compound	symmetry	system	functional	remark	E_f [eV]
tetragonal ordered Zr0.5Ti0.5N	I4_1/amd, No. 141	neutral Ti_Zr, 32-atom cell, chemical potentials of the pure elements	DFT-HSE06	doubtful: it includes the strain energy of another functional's geometry	0.18
trigonal SnGe5Se5Te	P3m1, No. 156	neutral Ge_Te, 48-atom cell, chemical potentials of the pure elements	AM05	doubtful: it includes the strain energy of another functional's geometry	1.13